{"formula": "trigonal CrNTa (10-10)", "sg": "P31m, No. 157", "case": "17.5 Å film", "xc": "r²SCAN+rVV10", "remark": "doubtful: a missing or small moment may come from starting with too little spin, or none", "work function Φ [eV]": 4.20}